DFT results

Within r²SCAN, LuPd2Sn (Fm-3m) is found to have a share of sunlight that a flat surface absorbs of 43 %, a plasmonic quality −ε1/ε2 at 633 nm of 0.46, a reflectance at 633 nm of 62 % and a transmittance of daylight through a film 10 nm thick of 34 %.
Within linear response in PBEsol, cubic AlSc2Li (Fm-3m) is found to have an electron-phonon coupling λ of 0.20.